First-principles data

When Y2ScInN4 in P4mm is calculated with GGA-PBE, the electron effective mass m* is 0.23 m₀.